DFT results

single O vacancy near where Al2O3 meets the In-terminated (001) face of InAs, 4.5 Å into the amorphous Al2O3 from interface 2, the lower cation-terminated (001) face of InAs against Al2O3, at a site bonded to 3 Al by HSE06 (remark: one site in one model; this method missed its lab check) → isotropic part of the 27Al hyperfine tensor at the atom with the largest spin, charge state +1 294.0 MHz